DFT results

formula & case & theory & remark & monolayer formation energy per molecule from the uncoated substrate and the vapor (negative values favorable) [eV] & reaction energy per unit area relative to the uncoated surface and gas-phase molecules (negative = favorable) [eV/nm²] \\
\hline
clean (001) surface of monoclinic WO$_{3}$ & ordered monolayer of the thiol C11H25NS (R-SH → RS* + H*, R = 11-aminoundecyl, H* on a surface anion), areal density 1.84 nm⁻², 1-molecule supercell & rev-vdW-DF2 & not checked against measurements; protons moved, so the layer isn't quite the equation's product & -1.79 & -3.3 \\